[optB86b-vdW] Lu2ZrO2I4 (P3m1): mass density = 7.22 g/cm³
[r2SCAN] tetragonal OsTcWSc (No. 129): mass density = 13.79 g/cm³, energy relative to competing phases = 20 meV atom⁻¹, cohesion energy = 6.90 eV per atom, DOS at the Fermi level = 0.18 per eV per atom
[r2SCAN] orthorhombic CrSmS3 (No. 62): mass density = 5.29 g/cm³, energy relative to competing phases = 0 meV atom⁻¹
[r2SCAN] tetragonal Al2Pd5Y (No. 139): mass density = 8.92 g/cm³, energy relative to competing phases = -53 meV atom⁻¹, cohesion energy = 4.93 eV per atom, DOS at the Fermi level = 0.24 per eV per atom
[r2SCAN+rVV10] rhombohedral Bi3TeI (No. 160): mass density = 7.82 g/cm³, energy relative to competing phases = 20 meV atom⁻¹, cohesion energy = 2.55 eV per atom
[r2SCAN+rVV10] Na2CaTeBr2 (I4/mmm): mass density = 3.62 g/cm³, energy relative to competing phases = 38 meV atom⁻¹, cohesion energy = 3.46 eV per atom
[r2SCAN] tetragonal CuPd3H2 (No. 115): mass density = 10.06 g/cm³, energy relative to competing phases = 0 meV atom⁻¹, cohesion energy = 3.59 eV per atom, DOS at the Fermi level = 0.24 per eV per atom
[r2SCAN] orthorhombic AlBeTc3Si4 (No. 44): mass density = 6.50 g/cm³, energy relative to competing phases = -8 meV atom⁻¹, cohesion energy = 5.56 eV per atom
[PBEsol] perovskite CoMgH3: mass density = 4.12 g/cm³, DOS at the Fermi level = 0.19 per eV per atom
[r2SCAN+D4] rhombohedral SbTeI (No. 160): mass density = 5.58 g/cm³; vs measured: SbTeI (orthorhombic): density 5.96 g/cm³ (X-ray density)
[r2SCAN] hexagonal MgLi5SiP (No. 187): mass density = 1.48 g/cm³, energy relative to competing phases = 30 meV atom⁻¹, cohesion energy = 2.72 eV per atom
[r2SCAN] NaVO3 (R-3): mass density = 3.58 g/cm³, cohesion energy = 5.31 eV per atom; vs measured: NaVO3 (β, metamunirite, Pnma): density 2.92 g/cm³ (calculated from unit cell, X-ray)
[r2SCAN] monoclinic Ti4OS7 (No. 11): mass density = 3.05 g/cm³, energy relative to competing phases = 31 meV atom⁻¹, cohesion energy = 5.22 eV per atom
[r2SCAN+rVV10] monoclinic Ti9Zr5S28 (No. 12): mass density = 3.41 g/cm³, energy relative to competing phases = 16 meV atom⁻¹, cohesion energy = 5.42 eV per atom
[r2SCAN+D4] alpha-HIO3: mass density = 4.79 g/cm³, energy relative to competing phases = 0 meV atom⁻¹; vs measured: density 4.629 g/cm³ (273 K)
[r2SCAN] monoclinic Bi3LaO4S2 (No. 12): mass density = 8.11 g/cm³, cohesion energy = 4.45 eV per atom
[r2SCAN] BaInGa (C2/m): mass density = 6.10 g/cm³, energy relative to competing phases = 34 meV atom⁻¹, cohesion energy = 3.01 eV per atom, DOS at the Fermi level = 0.16 per eV per atom
[r2SCAN] HF (Cmc21): mass density = 1.92 g/cm³, energy relative to competing phases = -1606 meV atom⁻¹; vs measured: density 1.663 g/cm³ (solid, solid state)
[r2SCAN] monoclinic PdNa2O3 (No. 12): mass density = 5.03 g/cm³, energy relative to competing phases = -119 meV atom⁻¹, cohesion energy = 3.71 eV per atom; vs measured: PdNa2O3 (hexagonal, α-NaFeO2 type, R-3m): density 4.92 g/cm³ (X-ray density, X-ray diffraction)
[r2SCAN] hexagonal PtCs2 (No. 194): mass density = 6.71 g/cm³, energy relative to competing phases = 66 meV atom⁻¹, cohesion energy = 2.43 eV per atom
[r2SCAN] orthorhombic PtBr2 (No. 58): mass density = 6.81 g/cm³, energy relative to competing phases = 41 meV atom⁻¹, cohesion energy = 3.06 eV per atom; vs measured: PtBr2 (phase not stated): density 6.65 g/cm³ (298 K), cohesive energy 2.96 eV per atom (heats of formation)
[r2SCAN] DyPt2Ga3 (P6/mmm): mass density = 12.15 g/cm³, energy relative to competing phases = 86 meV atom⁻¹, DOS at the Fermi level = 0.32 per eV per atom
[r2SCAN] TiGe2O6 (Cmmm): mass density = 5.50 g/cm³, energy relative to competing phases = 14 meV atom⁻¹, cohesion energy = 5.58 eV per atom
[r2SCAN] Ca2MnH6 (Fm-3m): mass density = 2.65 g/cm³, energy relative to competing phases = -58 meV atom⁻¹, cohesion energy = 2.90 eV per atom